First-principles data

1. AgMnO2 [C2/m], +2% biaxial strain in the (100) plane: DFT (PBEsol) (remark: not the ground state) DOS within ~0.2 eV of E_F 0.328 states/eV per atom, mean Fermi speed 2.335 10⁵ m/s, spin polarization near E_F 26.54 %, highest spin moment of any atom 3.323 Bohr magnetons, elastic strain energy 5.475 meV/atom, average in-plane stress (tensile positive) 3.229 GPa
2. FeAgSb [P4/nmm]: hybrid DFT (HSE06) DOS within ~0.2 eV of E_F 0.240 states/eV per atom, spin polarization near E_F 15.58 %, highest spin moment of any atom 3.130 Bohr magnetons
3. cubic BiCaAu: rev-vdW-DF2 DOS within ~0.2 eV of E_F 0.128 states/eV per atom
4. LiPd2In [Fm-3m]: HISS DOS within ~0.2 eV of E_F 0.335 states/eV per atom, mean Fermi speed 9.570 10⁵ m/s
5. Pt4TeS3 [Pm]: OFR2 DOS within ~0.2 eV of E_F 0.463 states/eV per atom
6. Hf4AlN4 [I4/m], at 16 GPa: GAM DOS within ~0.2 eV of E_F 0.418 states/eV per atom
7. HfRuCoGa [F-43m]: OFR2 DOS within ~0.2 eV of E_F 0.121 states/eV per atom
8. BaVN3 [Cmcm], at 16 GPa: DFT (PBEsol) DOS within ~0.2 eV of E_F 0.234 states/eV per atom
9. BaMnN3 [Cmcm]: r2SCAN+rVV10 (remark: doubtful: the average over energy may be far from the value at the Fermi level itself, and can even change the other way) DOS within ~0.2 eV of E_F 0.428 states/eV per atom
10. Pt2FeSb [I4/mmm]: hybrid DFT (HSE06) (remark: doubtful: it relaxed to a cell whose proportions differ from the given one's by over 8%) DOS within ~0.2 eV of E_F 0.462 states/eV per atom, spin polarization near E_F -47.36 %, highest spin moment of any atom 3.540 Bohr magnetons
11. VAgGe [P4/nmm]: BLYP DOS within ~0.2 eV of E_F 0.761 states/eV per atom
12. Sn3AgAu4 [Pmm2], +2% uniaxial strain along [001], other dimensions held: DFT (PBEsol) DOS within ~0.2 eV of E_F 0.392 states/eV per atom
13. Pt5Rh [Cmmm], +3% biaxial strain in the (010) plane: DFT (LDA) DOS within ~0.2 eV of E_F 1.914 states/eV per atom
14. CdScS2 [R-3m]: DFT (r2SCAN) DOS within ~0.2 eV of E_F 0.687 states/eV per atom, mean Fermi speed 3.010 10⁵ m/s, ħω_p (directional average) 3.277 eV, intraband plasma energy for polarisation parallel to the basal plane 2.506 eV, Drude plasma energy ħω_p along the c axis 4.433 eV, ⟨ρλ⟩ (orientational average) 16.39 10⁻¹⁶ Ω m²
15. TlLi3 [Fm-3m], -0.5% biaxial strain in the (111) plane: MS1 DOS within ~0.2 eV of E_F 0.367 states/eV per atom, mean Fermi speed 8.950 10⁵ m/s, elastic strain energy 0.364 meV/atom, average in-plane stress (tensile positive) -0.428 GPa
16. FeNi2MgN [P4/mmm]: hybrid DFT (HSE06) DOS within ~0.2 eV of E_F 0.161 states/eV per atom, spin polarization near E_F -5.25 %, highest spin moment of any atom 2.782 Bohr magnetons